Q: What does LAK on r2SCAN geometries give for an O atom (bonded to 3 Ga; 3.53 Å from the defect) at an O vacancy with two H 4.2 and 7.2 Å away (charge +2; as one H on metal and a hydroxyl; the missing O was bonded to 3 Ga; the metals nearest to the vacant site are Ga at 1.9 Å, Ga at 2.2 Å, Ga at 2.3 Å, Ga at 3.0 Å and Ga at 3.0 Å) in amorphous InGaO_x (In/Ga = 1/5) (remark: such values missed their lab check; a learned potential made the glass)?
A: The ¹⁷O NMR quadrupolar coupling parameter C_Q is 5.20 MHz.

Q: What does LAK on r2SCAN geometries give for a Zn atom (bonded to 5 O; 3.42 Å from the defect) at interstitial H (charge +1; as a hydroxyl; nearest metals Ga at 2.4 Å, In at 2.6 Å, Zn at 2.7 Å, Ga at 2.9 Å and Zn at 3.4 Å) in low-density amorphous structure of InGaZnO4 at 5.24 grams per cubic centimetre (remark: such values missed their lab check; a learned potential made the glass)?
A: The nuclear quadrupole coupling constant C_Q of ⁶⁷Zn is 17.5 MHz.

Q: What does RPBE//rev-vdW-DF2 give for SiHCl3 adsorbed on Si-terminated MnP-type RhSi(011) (axes b < a < c) precovered with 3.8 CH2CHCH2 per nm² (surface cell area 1.58 nm²) (remark: the same calculation in rev-vdW-DF2 missed its lab check on clean surfaces; the layer has a lower arrangement that the search missed)?
A: The adsorption energy, with more negative values meaning stronger binding is -0.02 eV.

Q: What does r2SCAN meta-GGA give for a Zn atom (neighbours O at 1.86, 1.87 and 1.97 Å; nearest metal Zn at 2.91 Å; 2.49 Å from the defect) at an O vacancy (charge +2; the missing O was bonded to 4 Zn; nearest metals Zn at 1.9 Å, Zn at 2.2 Å, Zn at 2.5 Å, Zn at 2.5 Å and Zn at 3.3 Å) in amorphous InZnO_x (In/Zn = 1/5) (remark: such values missed their lab check; a learned potential made the glass)?
A: The nuclear quadrupole coupling constant C_Q of ⁶⁷Zn is 51.7 MHz and the quadrupole asymmetry parameter η is 0.50.

Q: What does r2SCAN+rVV10 give for the removal of one surface atom as IrF(g) on Ir(111), with a quarter layer of O in fcc hollows (2×2), after adsorbing 7.9 F per nm² (1.02 nm² cell) (remark: not checked against measurements; a rebuilt layer, which a real surface needn't reach; an upper bound)?
A: The energy cost of removal at the easiest site found, with any ligands abstracted from the surface is 7.39 eV.

Q: What does r2SCAN meta-GGA give for an O atom (bonded to 3 In; 3.41 Å from the defect) at an O vacancy holding one H (charge -1; as H on metal; the missing O was bonded to 3 In and 1 Zn; nearest metals In at 1.6 Å, In at 2.0 Å, Zn at 2.3 Å, In at 2.7 Å and In at 3.6 Å) in amorphous InZnO_x (In/Zn = 1/3) (remark: not checked against measurements; a learned potential made the glass; it may ionize in a larger cell; metals trap two of the electrons, and in HSE06 such forms are almost never as stable as charge +1; without the cell's charged background, about 0.2 eV higher per unit of positive charge; with the core hole its sign may differ)?
A: The O 1s binding energy shift without final-state effects, relative to the O average in the defect-free film is -0.65 eV and the O 1s binding energy shift in the initial-state approximation, relative to the same atom without the defect is -0.12 eV.

Task: estimate the HSE06-D3(BJ)//r2SCAN+rVV10 result for the reaction Co* + Cl* + H2O(g) → Co(OH)* + HCl(g) at a top Co atom (originally bonded to 5 Cl) on CoCl2(10-14) (1.49 nm² surface cell) (remark: not checked against measurements).
Answer: reaction energy ΔE for taking up the ligand 0.45 eV

Q: What does r2SCAN meta-GGA give for Ag at the coincidence interface of Rh(111) with β-Si3N4(0001) (one solute atom per 1.56 nm², matched at 25:3 surface cells, rotated by 30°, Si3N4 strained by 2% and 2%) (remark: not checked against measurements; an idealized interface, with no sites tried inside the Si3N4; the host has moments that may be an artifact; the fracture surfaces are metastable; includes a transfer of charge that parted faces wouldn't have)?
A: The free-surface segregation energy, solute on the Si3N4 fracture surface, referenced to a substitutional site in bulk rhodium (negative if bound) is -0.51 eV.

Task: estimate the r2SCAN meta-GGA result for cleavage along the (100) plane of orthorhombic nickel monosilicide (Pnma, no. 62) (MnP structure, setting with c > a > b, interlayer spacing 0.73 Å at the cut, Si termination on both surfaces) (remark: not checked against measurements).
Answer: unrelaxed work of separation (both surfaces combined) 4.90 J/m^2, theoretical cohesive strength for rigid-block separation 35.2 GPa, opening displacement at peak traction 0.6 Å and rigid decohesion energy per bond crossing the cleavage plane 0.71 eV

Q: What does r2SCAN meta-GGA give for an O atom (bonded to 2 Ga and 2 Zn; 3.30 Å from the defect) at an O vacancy holding one H (charge -1; as H on metal; the missing O was bonded to 1 Ga and 2 Zn; nearest metals Ga at 1.7 Å, Zn at 2.0 Å, Zn at 2.3 Å, Zn at 2.8 Å and Ga at 3.6 Å) in amorphous Ga-Zn oxide (Ga:Zn = 1:1) (remark: such values missed their lab check; a learned potential made the glass; it may ionize in a larger cell; metals trap two of the electrons)?
A: The ¹⁷O NMR quadrupolar coupling parameter C_Q is -1.70 MHz and the quadrupole asymmetry parameter η is 0.71.

Task: estimate the PBEsol on HSE06 geometries result for the (B_Si–Hf_Si) defect complex in α-quartz silica (charge 0, spin 1/2, about C1 symmetry, nucleus: Si with 4 O at 1.60 to 1.65 Å, 3.02 Å from the atom with the most spin).
Answer: local spin population from Voronoi analysis 0.001 electrons

Task: estimate the r2SCAN meta-GGA result for the Co-F pair (Co on Cu's site and F on Cu's site) in Cu (Fm-3m) (108-site supercell) (remark: not checked against measurements; a lower filling of the d orbitals may be missing; only an order of magnitude, with no vibrational entropy).
Answer: log10 of the equilibrium association constant K = [XY]/([X][Y]) in dilute solution at 100 °C (pair and free-solute concentrations per host atom) 1.2 and log10 of the equilibrium association constant K = [XY]/([X][Y]) in dilute solution at 400 °C (pair and free-solute concentrations per host atom) 0.9

Task: estimate the PBEsol on HSE06 geometries result for the point defect Cr_Hf in ordered Hf0.5Zr0.5O2 (Pc, no. 7) (polar orthorhombic phase, Hf and Zr in alternate (001) planes, charge 0, spin 1, about C1 symmetry, nucleus: Zr with 7 O at 2.04 to 2.33 Å, 3.34 Å from the atom with the most spin) (remark: not checked against measurements).
Answer: ⁹¹Zr quadrupole coupling constant CQ 21.9 MHz

Q: What does r2SCAN+rVV10//rev-vdW-DF2 give for SiH3Cl adsorbed on Si-terminated TaSi2(10-12) precovered with 6.5 I per nm² (1.53 nm² cell) (remark: the same calculation in rev-vdW-DF2 missed its lab check on clean surfaces; the surface itself rearranges; an adsorbed state may be short-lived)?
A: The adsorption energy, with more negative values meaning stronger binding is -0.27 eV.

Task: estimate the r2SCAN on r2SCAN+rVV10 geometries result for a C atom (in C2H3O2; bonded to 2 O and C) of reacted acetic acid (split into C2H3O2 (on Y) and H (on O)) on bixbyite-phase Y2O3(111) after hydroxylation, with 3.1 OH/nm² in bridging positions (adsorbate coverage of 0.52 per nm²) (remark: other products may be lower; less sure, as electrons probably drifted into a level that the hole pulls down).
Answer: Q_Bader of C (final state, incl. core-hole charge) 0.43 e and ΔN_Bader of the adsorbate (core-hole state minus ground state, overestimates charge transfer) 0.33

Q: What does binary-encounter-Bethe (BEB) theory on G0W0 levels//ωB97X-D3(BJ) give for gaseous SbCl3(OH2) (name: aquatrichloroantimony) (remark: not checked against measurements)?
A: The electron kinetic energy at the ionisation cross-section peak (E_peak) is 68 eV.

Task: estimate the r2SCAN meta-GGA result for an O atom (bonded to 1 Ga and 3 Zn; 3.98 Å from the defect) at an O vacancy holding one H (charge -1; as H on metal; the missing O was bonded to 1 Ga and 3 Zn; nearest metals Ga at 1.7 Å, Zn at 1.9 Å, Zn at 2.1 Å, Zn at 2.3 Å and Ga at 3.5 Å) in amorphous GaZnO_x (Ga/Zn = 1/2) (remark: not checked against measurements; a learned potential made the glass; metals trap two of the electrons, and in HSE06 such forms are almost never as stable as charge +1; without the cell's charged background, about 0.2 eV higher per unit of positive charge; with the core hole its sign may differ).
Answer: O 1s binding energy shift without final-state effects, relative to the O average in the defect-free film 0.71 eV and O 1s binding energy shift in the initial-state approximation, relative to the same atom without the defect -0.06 eV

Q: What does HSE06 on r2SCAN+rVV10 geometries give for a perovskite cell of 8 BaZrO3 units with co-substitution of 1 Zr by In and 1 O by F (cell relaxed to zero stress, most favorable configuration found, in space group Pm) (remark: not checked against measurements; its symmetry isn't settled)?
A: The computed VBM–CBM gap is 4.71 eV.

Q: What does LAK ΔSCF on r2SCAN geometries give for an O atom (neighbours In at 2.16 Å (which has 5 O), In at 2.18 Å (5 O), Zn at 2.22 Å (5 O), In at 2.29 Å (6 O); 2.15 Å from the defect) at an O vacancy (charge +2; the missing O was bonded to 2 In and 1 Zn; nearest metals Zn at 1.7 Å, In at 2.5 Å, In at 2.6 Å, In at 3.4 Å and In at 3.5 Å) in a-InGaZnO (In:Ga:Zn = 10:1:1) (remark: not checked against measurements; a learned potential made the glass; without the cell's charged background, about 0.2 eV higher per unit of positive charge)?
A: The O 1s core-level shift (CLS) from the mean O binding energy in the pristine film is 0.47 eV.

Q: What does rev-vdW-DF2 give for solid Cr(C10H14O)(CO)3 (C10H14O has SMILES CCOCCc1ccccc1) (molecular crystal, space group P21/c, 4 formula units per primitive cell)?
A: The ⟨Cr–C⟩ is 2.093 Å, the intermolecular d_min(O···H) is 2.41 Å, the intermolecular d_min(C···H) is 2.72 Å, the nearest H–H distance between neighbouring molecules is 2.17 Å and the intermolecular d_min(Cr···C) is 4.34 Å.

Q: What does r2SCAN+rVV10 give for magnesium cluster (n = 2) on a bare TiN(100) substrate (putative global minimum, unreacted with the surface) (remark: this method missed its lab check)?
A: The binding energy per atom relative to isolated adatoms (positive = bound) is 0.30 eV, the energy required to detach a single atom from the cluster onto the bare surface as an isolated adatom is 0.59 eV, the E/atom above the bulk metal is 0.69 eV and the average binding energy per atom of the supported cluster, free-atom reference (positive = bound) is 1.13 eV.

Q: What does r2SCAN+rVV10 give for the etch step (*Si)2(*SiI)SiI + F2(g) → (*Si)2SiIF + *SiIF (F2 breaking the Si-Si dimer bond) on iodine-passivated Si(100)-2×1 surface with one iodine atom on each dimer atom (1.18 nm² surface cell) (remark: includes the strain of a crowded layer; its k-points omit Γ, so the gap may be too wide)?
A: The vacuum-referenced highest occupied eigenvalue of the slab prior to the step is -5.53 eV and the E_LUMO − E_vac of the slab before reaction is -4.13 eV.

Task: estimate the HSE06 on r2SCAN+rVV10 geometries result for oxygen-deficient antipolar Pbca Hf0.5Zr0.5O2 with cation fractions of 6.25% La and 6.25% Gd compensated by vacancies at 3.12% of the oxygen positions (0 GPa, Hf14Zr14La2Gd2O62 quasirandom supercell, single configuration) (remark: not checked against measurements).
Answer: ΔE relative to the polar Pca2_1 phase 2.7 meV per formula unit

Q: What does HSE06 hybrid DFT give for an As dangling bond (backed by three Ga) near the interface of HfO2 on GaAs(110) (1.2 Å into the GaAs from interface 2, the lower (110) face of GaAs against HfO2, total charge 0, reaction: As• + H2O → As-OH + H) (remark: one path at one site in one model; the released atom ends up bonded, not free; an end point may not be fully relaxed; the end is hardly a minimum; not checked against measurements)?
A: The EFS relative to neutral DB + H2O(g) is 1.73 eV.